Computed values

crystal  space group  functional  density of states within about 0.2 eV of the Fermi level [states/eV per atom]
InAl₃AsBi₃  R3m  r²SCAN  0.044